DFT results

1. Y3C2, thin (11-20)-oriented layer, ~7 Å thick, outermost Y replaced by Lu: SG4 workfunction 2.61 eV
2. (010) YSc5S6 surface in C2/m, film 16.5 angstroms in thickness: r2SCAN meta-GGA workfunction 2.95 eV
3. Hf2AlB6, (10-10) film, about 9 Å thick ({11-20} on the underlying hexagonal axes), with Nb for the outermost Hf: HSE06 hybrid DFT (remark: doubtful) workfunction 4.88 eV
4. (010) Cu2AsSe2S surface in Cmc21, film 3.7 angstroms in thickness: r²SCAN+rVV10 workfunction 5.55 eV
5. (010) ZrTiN surface in C2/m, film 9.5 angstroms in thickness: rMS-RPBEl workfunction 2.93 eV
6. (11-20) Nb3VGa2C2 surface in P3m1, film 7.7 angstroms in thickness: DFT-LDA workfunction 3.92 eV
7. (11-20) Ta2CN surface in P-6m2, film 8.9 angstroms in thickness: r2SCAN meta-GGA workfunction 4.51 eV
8. (11-20) ScPt4Al3 surface in R-3m, film 6.4 angstroms in thickness: DFT (PBEsol) workfunction 4.54 eV
9. (001) Nb2Sn3 surface in Cmce, film 7.1 angstroms in thickness: DFT (PBEsol) workfunction 4.27 eV
10. (0001) Sr2PtSn6 surface in P-3m1, film 12.0 angstroms in thickness: HSE06 hybrid DFT workfunction 4.31 eV
11. YAg2Al in Fm-3m, (110) surface, 11.9 Å film: DFT-LDA workfunction 3.41 eV
12. Co5Pt4, thin (110)-oriented layer, t_film ≈ 11 Å, surface ∥ parent {100}_cubic, outermost Co → Cu: r2SCAN meta-GGA workfunction 5.07 eV
13. CoPtSi in F-43m, (110) surface, 7.7 Å film: DFT (PBEsol) workfunction 4.92 eV
14. V3Mo4 in I4/mmm, (100) surface, 7.6 Å film: HSE06 hybrid DFT workfunction 3.76 eV
15. (101) MgHf4Zr5 surface in P4/mmm, film 9.3 angstroms in thickness: r2SCAN meta-GGA workfunction 3.39 eV
16. (110) Nb5Ru surface in P4/mmm, film 9.1 angstroms in thickness: HISS workfunction 4.57 eV